DFT results

| Formula | Space group | System | Theory | Remark | Result | experiment |
|---|---|---|---|---|---|---|
| tungsten monophosphide | P63/mmc | - | DFT (r2SCAN) | - | compression modulus 253 GPa | - |
| Ba2AuP | Fm-3m | temperature: 600, bands: hse06, carriers: holes, doping: 19 | r2SCAN's bands fitted to HSE06's (with spin-orbit coupling) | - | E_g used (HSE06+SOC) 0.97 eV | - |
| RaSiO3 | P212121 | - | DFT (r2SCAN) | - | volume per atom 17.1 Å³ per atom | - |
| V2Mo3O14 | Pc | - | r2SCAN+U | - | magnetic moment 0.00 Bohr magnetons per atom | - |
| La2Rh3PdGe4 | P-4m2 | - | isotropic Eliashberg theory in r2SCAN | - | T_c (isotropic Migdal–Eliashberg) 6.4 K | - |
| ErRu2Si2 | I4/mmm | - | DFT (r2SCAN) | - | density ρ 8.68 g cm⁻³; formation energy ΔE_cp relative to the most competing phases -158 meV per atom; DOS(E_F) 0.42 per eV per atom | - |
| Ni3ZnSi2 | P6/mmm | - | DFT (r2SCAN) | - | density ρ 6.41 g cm⁻³; formation energy ΔE_cp relative to the most competing phases 31 meV per atom; E_coh 4.54 eV atom⁻¹; DOS(E_F) 0.48 per eV per atom | - |
| AgAuAs2Te2 | Cc | - | r2SCAN+rVV10 | - | formation energy ΔE_cp relative to the most competing phases 43 meV per atom | - |
| GaGe2SbTe6 | P1 | - | phonons at Γ and the response to a field (r2SCAN+rVV10) | - | static dielectric constant ε_s (AMSET input) 19.2; ħω_po 15 meV | - |
| β-BiFeO3 | Pnma | - | r2SCAN+U | - | density ρ 8.64 g cm⁻³ | BiFeO3 (R3c): density = 8.31 g/cm³ (polycrystal, pycnometer) |
| SrLaO2 | I41/amd | - | r2SCAN, for the best-conducting or the mean polarisation | - | lowest plasmon energy for the most conductive or the average polarisation 2.27 eV | - |
| IrTe2 | P2/m | - | vdW-DF-cx | - | magnetic moment 0.00 Bohr magnetons per atom | - |
| CaDyTiNbO4N2 | Pm | - | hybrid DFT (HSE06) | 4f levels left out | theoretical minimum vertical gap between the valence and conduction bands 3.01 eV | - |
| LaGdCuTiO6 | P1 | - | r2SCAN+U | - | volume per atom 12.1 Å³ per atom | - |
| CuZnVO4 | R-3 | - | r2SCAN+U | - | shear modulus 19 GPa; Young's modulus (Y) 54 GPa | - |
| NaSiN | R3m | (11-20)-oriented surface | r2SCAN+rVV10 | - | surface energy 1.07 J m-2 | - |
| ZrRuRhAl | P4/nmm | - | DFT (r2SCAN) | - | density ρ 8.68 g cm⁻³; formation energy ΔE_cp relative to the most competing phases -29 meV per atom; E_coh 6.23 eV atom⁻¹; DOS(E_F) 0.11 per eV per atom | - |
| Au3Ga | Cmce | - | DFT (r2SCAN) | - | ΔH_f -0.06 eV atom⁻¹ | - |
| Li3LaI6 | C2/m | - | r2SCAN+rVV10 | - | density ρ 4.39 g cm⁻³; formation energy ΔE_cp relative to the most competing phases 37 meV per atom; E_coh 3.26 eV atom⁻¹ | - |
| AlRhO3 | P63/mmc | - | r2SCAN, Reuss's bound at 300 K | - | Reuss bulk modulus K_R at 300 K (r2SCAN) 235.1 GPa | - |
| Cs2Rb3SnP3 | P21/c | temperature: 300 | Boltzmann equation in r2SCAN+rVV10 | - | average lattice thermal conductivity at 300 K from the Boltzmann transport equation with r2SCAN 0.39 W m⁻¹ K⁻¹; r2SCAN BTE phonon thermal conductivity κ_ph in the direction of poorest heat conduction at 300 K 0.37 W m⁻¹ K⁻¹; r2SCAN Boltzmann-transport lattice thermal conductivity anisotropy (highest/lowest direction) at 300 K 1.12; mode-averaged phonon linewidth normalized by frequency at 300 K in r2SCAN with van der Waals corrections 4.2 %; relative coherence contribution to the lattice thermal conductivity at 300 K (dispersion-corrected r2SCAN) 37 % | - |
| BaInSbF | P4/nmm | - | r2SCAN+rVV10 | - | ΔH_f -1.90 eV atom⁻¹ | - |
| titanium diphosphate | Pc | - | r2SCAN+rVV10 | - | density ρ 2.73 g cm⁻³; E_coh 5.80 eV atom⁻¹ | TiP2O7 (cubic, Pa-3): density = 3.106 g/cm³ (x-ray data) |
| Gd6CoTe2 | P-62m | - | DFT (r2SCAN) | - | density ρ 8.45 g cm⁻³; formation energy ΔE_cp relative to the most competing phases 29 meV per atom; E_coh 4.43 eV atom⁻¹; DOS(E_F) 0.83 per eV per atom | - |